DFT results

Q: What does HSE06 hybrid DFT give for a substitutional Sb impurity at the Se site in Cd6SSe2Te3 (Pmm2, No. 25) (1 out of 4)?
A: The ΔE_sub is 2.26 eV.